Computed values

Compound, Space group, System, Method, Remark, Result
gaseous Rh(hfac)(C2H4), -, name: (ethylene)(hexafluoroacetylacetonato)rhodium, ωB97M-V//ωB97X-D3(BJ), -, spin degeneracy of the electronic ground state 1
CuAu-ordered GaAlAs2, No. 115, "B_{Ga} center, an ordered alloy", r2SCAN meta-GGA, -, QTAIM charge of the B atom with the defect in the 0 charge state 0.27 e
gas-phase dissociation AlMe2(NHtBu) → AlMe2 + NHtBu, -, -, PBE0-D3(BJ)//ωB97X-D3(BJ), not checked against measurements, BDE at 0 K 4.15 eV
m-ZrO2, -, "F_{O} center, charge 0, spin 1/2, on the O site with 3 Zr at a mean 2.09 Å, about C1 symmetry, nucleus: Zr with 7 O at 2.08 to 2.27 Å, 3.25 Å from the atom with the most spin", r2SCAN on HSE06 geometries, not checked against measurements, quadrupole interaction constant eQV_zz/h for zirconium-91 -15.2 MHz
α-Si3N4, No. 159, "Y_{Si} center, on the 6c site with 4 N neighbours at a mean 1.74 Å", HSE06 hybrid DFT, not checked against measurements, highest stable charge q 2 e; lowest stable charge state -1 e
the reaction Pt(Cp)* → Pt* + (Cp)* on Si-terminated PtSi(011) (axes b < a < c), -, -, r2SCAN+rVV10//rev-vdW-DF2, this method puts whole depositions too far uphill, "reaction energy relative to isolated adsorbed species, without coadsorbate interactions 0.45 eV"
O vacancy near the amorphous HfO2/amorphous InGa3Zn2O8 interface, -, "1.7 Å into the amorphous InGa3Zn2O8 from interface 2, at a site bonded to 2 Ga + 1 In + 1 Zn", HSE06 hybrid DFT, one site in one model; a nearby site is lower; a lower state of another sort isn't counted; includes a wider rearrangement of the stack; not converged with the cell's size; a lower structure may be missing; this method missed its lab check, "disproportionation energy U_eff for 2 D^q → D^(q+1) + D^(q−1), q = +1 -1.27 eV"
gaseous Ni(CO)3(SMe2), -, -, PBE0-D3(BJ), -, permanent electric dipole moment 4.17 D; HOMO level -6.49 eV; calculated HOMO-LUMO separation 5.43 eV; vibrational zero-point energy 267.1 kJ/mol; standard entropy S° at 298 K 485 J/(mol K); harmonic frequency of the strongest IR band 2102 cm-1
oxygen vacancy in amorphous InGaZnO4, -, mean over 6 sites with 1 In + 1 Ga + 1 Zn around the O site, HSE06 hybrid DFT, a learned potential made the glass; not checked against measurements, "minimum single-hop barrier for vacancy migration, q = +2 0.60 eV"
4H-SiC, No. 186, "Ca_{Si} center, on the quasi-cubic site of Si, net spin 1 μB at charge -1 and 0 μB at charge -2", r2SCAN meta-GGA, such energies were too low in their lab check, "vertical emission energy for radiative capture of an electron by the defect in charge state -1 0.96 eV; vertical photoionization energy for electron emission from charge state -2 1.60 eV; vertical transition energy for radiative hole capture, initial charge state -2 1.01 eV; vertical photoionization energy for hole emission from charge state -1 1.65 eV"
the reaction PF2* → PF* + F* on Si-terminated MnP-type RhSi(011) (axes b < a < c), -, -, rev-vdW-DF2, -, "P–F distance in the transition state, breaking bond 1.81 Å; absolute value of the transition-state imaginary frequency, frozen slab 156 cm-1; transition-state net Bader charge of the adsorbate -0.24 e; ZPE correction to Ea,fwd -0.04 eV"
O diffusion along the coincidence interface of Rh(111) with two sheets of graphene, -, "matched at 13:16 surface cells, rotated by 13.9°, graphene strained by -1.6% and -1.6%", r2SCAN+rVV10, the same calculation in r2SCAN missed its lab check; an idealized interface, substitutional O energy relative to the most stable O site there 1.63 eV; ΔE(O_i) relative to the most stable O state there 0.00 eV
Al(MeCp)(CH3)2 adsorbed on Al/Sc-terminated Al3Sc(111), -, -, rev-vdW-DF2, "this method missed its lab check on binding energies; some starts fell apart, so it may be short-lived", Gibbs free energy change on adsorption (harmonic) at 200 °C and 10 Pa -0.09 eV; Gibbs free energy change on adsorption (harmonic) at 300 °C and 10 Pa 0.21 eV; Gibbs free energy change on adsorption (harmonic) at 400 °C and 10 Pa 0.50 eV
O vacancy near the amorphous HfO2/amorphous SiO2 interface, -, "1.2 Å into the amorphous HfO2 from interface 1, total charge 0, reaction: the O vacancy + H2 → 2 H on its cations", HISS + transition-state theory with a kT/h prefactor, one path at one site in one model; the H2 is bound to the site; may include a change elsewhere in the stack; not checked against measurements, "log10(k_forward [s⁻¹]), ZPE included, at 125 °C 10.9; log10(k_forward [s⁻¹]), ZPE included, at 400 °C 12.0; log10 of the ZPE-corrected reverse rate constant in s⁻¹ at 125 °C -13.7; log10 of the ZPE-corrected reverse rate constant in s⁻¹ at 400 °C -2.6"
c-Si (Fd-3m) at a substitutional Sb doping level of 2.3×10²⁰ cm⁻³ (atomic fraction 0.463%), -, "periodic array of neutral dopants, at the undoped r2SCAN lattice, no spin-orbit coupling", TASK on r2SCAN geometries, the same calculation in HSE06 missed its lab check, height of the Fermi level above the valence band top 1.132 eV; optical effective mass of the conduction electrons 0.303 m_0; bare plasma frequency ωp 1.02 eV
"GaN (wurtzite), Ca content 4.17% and Si content 4.17% of cation sites", -, "stress-free, one quasi-random Ga44Ca2Si2N48 cell, lowest unconstrained path found for polarization reversal in 48 formula units", r2SCAN+rVV10, -, volume per cation at the transition state 23.41 Å3; c/a (TS) 1.650; calculated energy band gap (at the transition state) 2.19 eV